Simulation summary

- (110)-oriented NbPtSi surface (Pnma), slab thickness = 4.9 Å: DFT-HSE06 density of electronic states g(E) within roughly 0.2 eV on either side of the Fermi level 0.333 states/eV per atom
- SnTiNb2S8 (C2), sheet, layer count 1: r2SCAN+SOC density of electronic states g(E) within roughly 0.2 eV on either side of the Fermi level 0.409 states/eV per atom
- Au3Cu (Pmmm), (110) surface, 8.1 Å film: DFT-PBEsol density of electronic states g(E) within roughly 0.2 eV on either side of the Fermi level 0.359 states/eV per atom
- TaAl6, (101) film, roughly 8 Å in thickness, a {771} face of the cubic parent, outermost aluminum substituted with indium: DFT-r2SCAN density of electronic states g(E) within roughly 0.2 eV on either side of the Fermi level 0.499 states/eV per atom
- MoPt3 (I4/mmm), (100) surface, 7.7 Å film: DFT (LDA) density of electronic states g(E) within roughly 0.2 eV on either side of the Fermi level 0.843 states/eV per atom
- Pt2Al3, (11-20) film, about 8 Å thick: DFT-r2SCAN density of electronic states g(E) within roughly 0.2 eV on either side of the Fermi level 0.260 states/eV per atom
- MgYNi2Si2 (P-3m1): DFT (LDA) density of electronic states g(E) within roughly 0.2 eV on either side of the Fermi level 0.526 states/eV per atom
- (010)-oriented TiTaO4 surface (P2/c), slab thickness = 16.9 Å: DFT-PBEsol density of electronic states g(E) within roughly 0.2 eV on either side of the Fermi level 0.501 states/eV per atom, spin polarisation of the electronic states near the Fermi level 85.22 %, largest on-site spin moment 0.639 μ_B
- TiRuRhZn (P4mm), (110) surface, 8.6 Å film: r2SCAN+SOC density of electronic states g(E) within roughly 0.2 eV on either side of the Fermi level 0.583 states/eV per atom
- (100)-oriented Pt4Zn3Ga surface (I4/mmm), slab thickness = 6.0 Å: HISS density of electronic states g(E) within roughly 0.2 eV on either side of the Fermi level 0.260 states/eV per atom
- (010)-oriented La3Au2Si4 surface (C2/m), slab thickness = 8.5 Å: DFT-PBEsol density of electronic states g(E) within roughly 0.2 eV on either side of the Fermi level 0.560 states/eV per atom
- VPt2S4Te2 (C2/m), sheet, layer count 1: DFT (LDA) (remark: doubtful) density of electronic states g(E) within roughly 0.2 eV on either side of the Fermi level 0.452 states/eV per atom, spin polarisation of the electronic states near the Fermi level 81.23 %, largest on-site spin moment 1.137 μ_B
- (100)-oriented VNi3 surface (Pmmn), slab thickness = 8.1 Å: LDA (VWN) density of electronic states g(E) within roughly 0.2 eV on either side of the Fermi level 0.913 states/eV per atom
- Sc3Mn2PdGe3 (Amm2): DFT-r2SCAN (remark: not the ground state) density of electronic states g(E) within roughly 0.2 eV on either side of the Fermi level 0.447 states/eV per atom, spin polarisation of the electronic states near the Fermi level 1.77 %, largest on-site spin moment 3.801 μ_B
- (11-20)-oriented Fe2Co2Ni surface (R3m), slab thickness = 4.9 Å: DFT-r2SCAN density of electronic states g(E) within roughly 0.2 eV on either side of the Fermi level 0.761 states/eV per atom, spin polarisation of the electronic states near the Fermi level -55.36 %, largest on-site spin moment 3.242 μ_B
- (100)-oriented Nb6NiCu surface (I4/mmm), slab thickness = 9.3 Å: DFT-HSE06 density of electronic states g(E) within roughly 0.2 eV on either side of the Fermi level 0.736 states/eV per atom
- (001)-oriented La3GeS2 surface (Immm), slab thickness = 6.3 Å: DFT-PBEsol density of electronic states g(E) within roughly 0.2 eV on either side of the Fermi level 0.514 states/eV per atom
- (001)-oriented Ba2Au surface (Fd-3m), slab thickness = 9.9 Å: r2SCAN+SOC density of electronic states g(E) within roughly 0.2 eV on either side of the Fermi level 0.893 states/eV per atom
- Ir3Se2Te4 (C2/m): N12 density of electronic states g(E) within roughly 0.2 eV on either side of the Fermi level 0.183 states/eV per atom
- SrCa4Mg, (110) film, thickness t ≈ 8 Å (ordered-cell indices), Cd substitution at the outermost Ca sites: DFT-HSE06 density of electronic states g(E) within roughly 0.2 eV on either side of the Fermi level 0.701 states/eV per atom
- (10-10)-oriented Sc4RuZnGa2 surface (R-3m), slab thickness = 4.0 Å: r2SCAN+SOC density of electronic states g(E) within roughly 0.2 eV on either side of the Fermi level 0.883 states/eV per atom
- EuHg3, (0001) film, ≈8 Å thick, Eu → Y substitution at the outermost Eu sites: PBEsol+SOC density of electronic states g(E) within roughly 0.2 eV on either side of the Fermi level 1.062 states/eV per atom, largest on-site spin moment 6.543 μ_B, maximum absolute local orbital moment 0.357 μ_B
- (010)-oriented Au3Sn2Bi surface (P2_1/m), slab thickness = 8.4 Å: r2SCAN+SOC density of electronic states g(E) within roughly 0.2 eV on either side of the Fermi level 0.401 states/eV per atom
- CoPt (R3m): r2SCAN+rVV10 density of electronic states g(E) within roughly 0.2 eV on either side of the Fermi level 0.875 states/eV per atom, spin polarisation of the electronic states near the Fermi level -52.00 %, largest on-site spin moment 2.137 μ_B; vs lab value: CoPt (CuAuI type, P4/mmm): ordered moment = 1.6 μB (for Co, atomically ordered)
- (001)-oriented Sc2Ta3C4 surface (C2/m), slab thickness = 13.7 Å: DFT-PBEsol density of electronic states g(E) within roughly 0.2 eV on either side of the Fermi level 0.353 states/eV per atom
- Mg3NiIn3Ge2 (P-62m): DFT-PBEsol density of electronic states g(E) within roughly 0.2 eV on either side of the Fermi level 0.301 states/eV per atom, polycrystalline shear modulus in the Voigt-Reuss-Hill approximation 19.77 GPa, modulus of elasticity (Hill average) 53.83 GPa, single-crystal elastic constant C11 87.54 GPa, single-crystal elastic constant C12 50.75 GPa, single-crystal elastic constant C13 56.01 GPa
- YCu2Si2 (I4/mmm): DFT-r2SCAN density of electronic states g(E) within roughly 0.2 eV on either side of the Fermi level 0.223 states/eV per atom
- TiNi2Sn (Fm-3m), (110) surface, 8.5 Å film: N12 (remark: doubtful) density of electronic states g(E) within roughly 0.2 eV on either side of the Fermi level 0.922 states/eV per atom
- MgGa2, (0001) film, ~10 Å thick: DFT (LDA) (remark: doubtful) density of electronic states g(E) within roughly 0.2 eV on either side of the Fermi level 0.422 states/eV per atom
- (100)-oriented MgNi2P2 surface (I4/mmm), slab thickness = 11.5 Å: DFT-PBEsol density of electronic states g(E) within roughly 0.2 eV on either side of the Fermi level 0.431 states/eV per atom
- (110)-oriented ordered Ta0.625Nb0.375 surface (P4/mmm), slab thickness = 7.0 Å: DFT-PBEsol (remark: doubtful) density of electronic states g(E) within roughly 0.2 eV on either side of the Fermi level 1.338 states/eV per atom
- (110)-oriented Sn5Te6 surface (C2/m), slab thickness = 12.4 Å: DFT-HSE06 density of electronic states g(E) within roughly 0.2 eV on either side of the Fermi level 0.379 states/eV per atom